Crystal & System & Theory & Result \\
\hline
TS of the ligand exchange RuF5(g) + SiH2I2(g) → RuF4I(g) + SiH2FI(g) & quartet path, step 3 of 3 & ωB97X-D3(BJ) & imaginary-mode wavenumber (magnitude) 25 1/cm; Σq_Hirshfeld (atoms of reactant 1) -0.27 e; net spin population (α − β) on the first reactant moiety 2.05 \\
the transition state of the gas-phase ligand exchange Mo(CH2CHCH2)Cp(CO)2 + BCl3 → MoCpCl(CO)2 + BCl2CH2CHCH2 & singlet path, step 2 of 2 & ωB97X-D3(BJ) & imaginary-mode wavenumber (magnitude) 43 1/cm; Σq_Hirshfeld (atoms of reactant 1) 0.28 e \\